Calculated properties

ordered Rb0.2K0.8F in C2/m, monoclinic, (110) slab, 10.8 Å film | HISS | electron affinity: 0.75 eV
GaAl2N3 in I-4m2, (100) surface, 7.8 Å film | r2SCAN meta-GGA | electron affinity: 3.20 eV
wolframite-type NbGaO4, (001) slab, 7.4 Å film | TM | electron affinity: 3.92 eV
Zn4CdS2Te3 in R3m, rhombohedral, (11-20) slab, 6.2 Å film | PBEsol+D3(BJ) | electron affinity: 3.56 eV
cotunnite-type MnF2 in Pnma, (001) surface, 6.9 Å film | r2SCAN meta-GGA (remark: not the ground state) | electron affinity: 3.40 eV
TiSiC2 in P-4m2, tetragonal, (100) slab, 7.9 Å film | HSE12s | electron affinity: 3.67 eV
Sn2Pb3Se2Te3 in C2/m, monoclinic, (110) slab, 8.3 Å film | GGA-PBEsol | electron affinity: 3.97 eV
ZnCdMg2O4 in I-42m, tetragonal, (100) slab, 4.7 Å film | vdW-DF2 | electron affinity: 6.29 eV
AlInSc2N4 in P4mm, tetragonal, (110) slab, 11.1 Å film | HISS | electron affinity: 2.30 eV
Al2In2NP3 in P3m1, trigonal, (11-20) slab, 3.8 Å film | HSE06 hybrid DFT | electron affinity: 3.18 eV
InSnRbCl6 in P312, trigonal, (11-20) slab, 10.6 Å film | GGA-PBEsol | electron affinity: 3.71 eV
RbAlO2 in I-42d, (110) surface, 11.9 Å film | GGA-PBEsol | electron affinity: 1.74 eV
CaOCl, sheet | MS0 | electron affinity: 3.48 eV
AlAgO2 in Pna2_1, orthorhombic, (100) slab, 8.0 Å film | r2SCAN meta-GGA | electron affinity: 4.36 eV
ZrSnBr6 in R-3, rhombohedral, (11-20) slab, 17.1 Å film | HSE06 hybrid DFT | electron affinity: 4.69 eV
Mo2SSe2Te, 2D sheet | TASK (remark: doubtful) | electron affinity: 3.36 eV
InAuLa in Pnma, orthorhombic, (010) slab, 9.6 Å film | r2SCAN meta-GGA | electron affinity: 3.50 eV
Na2PtS2 in Immm, (010) surface, 9.9 Å film | HSEsol | electron affinity: 4.59 eV
SrSiV2O8 in P-3, trigonal, (10-10) slab, 13.8 Å film | BEEF-vdW | electron affinity: 5.78 eV
BiCaS2Br in C2/m, monoclinic, (010) slab, 6.0 Å film | GGA-PBEsol | electron affinity: 3.99 eV
Sr2SeBr2 in R-3m, rhombohedral, 2D sheet, 1 layer | rVV10 | electron affinity: 3.39 eV
ordered CuTe0.5Se1.5 in Cc, monoclinic, (010) slab, 11.4 Å film | TM | electron affinity: 4.48 eV
Ge2SeTe in Pmc21, sheet, 1 layer | HSE12 | electron affinity: 3.18 eV
CsHO in Pnma, orthorhombic, (110) slab, 9.2 Å film | r2SCAN meta-GGA | electron affinity: 0.46 eV
ordered Si0.5Sn0.5 in C2, monoclinic, (100) slab, 13.2 Å film, hydrogen-capped | r2SCAN+rVV10 | electron affinity: 3.53 eV
PbTe, (11-20) film, about 11 Å thick | HISS | electron affinity: 4.30 eV
ZnCsI3 in C2/m, monoclinic, (001) slab, 12.3 Å film | DFT-LDA | electron affinity: 2.16 eV
Ge2Si in P2_1, monoclinic, (001) slab, 11.7 Å film, hydrogen-capped | GGA-PBEsol | electron affinity: 3.80 eV
MgPb2S2Se in P3m1, (11-20) surface, 10.1 Å film | r2SCAN+rVV10 | electron affinity: 3.61 eV
Bi2RhY in P4/nmm, tetragonal, (100) slab, 6.8 Å film | HSE06 hybrid DFT (remark: doubtful) | electron affinity: 3.90 eV
TaTbO4 in C2/c, monoclinic, (010) slab, 10.9 Å film | r2SCAN meta-GGA (remark: doubtful: the cell isn't fully relaxed) | electron affinity: 4.87 eV
SnPb4Te5 in Immm, orthorhombic, (100) slab, 4.5 Å film | r2SCAN meta-GGA | electron affinity: 3.51 eV